tetragonal InAgZn (space group P4/nmm) by r2SCAN -> V/N 19 Å3/atom